## Y2ScN2Cl (P6_3/mmc)
r2SCAN meta-GGA results
volume: 16 Å³/atom

## AgHgZnInS4 (I-4)
r2SCAN meta-GGA results
volume: 24 Å³/atom

## Hf2TiN (Immm)
r2SCAN meta-GGA results
volume: 16 Å³/atom

## Li2AlC (R3m), nonmagnetic calculation
r2SCAN meta-GGA results
volume: 16 Å³/atom

## BaAgTiTaO6 (F-43m)
HSE06 hybrid DFT results
volume: 12 Å³/atom

## Na3AgGaVO4 (R3m)
r2SCAN meta-GGA results
volume: 12 Å³/atom

## Ga3N2O2F11 (C2/c)
r2SCANh results
volume: 12 Å³/atom

## Hg3V2O6 (P21/c)
r2SCAN meta-GGA results
volume: 16 Å³/atom

## Y6Ni2Rh (Immm)
r2SCAN meta-GGA results
volume: 24 Å³/atom

## Au4Al3 (I4/mmm)
r2SCAN meta-GGA results
volume: 16 Å³/atom

## Si13As9 (P2/m)
r2SCAN meta-GGA results
volume: 25 Å³/atom

## SnGeTe2 (R3m)
r2SCAN meta-GGA results
volume: 33 Å³/atom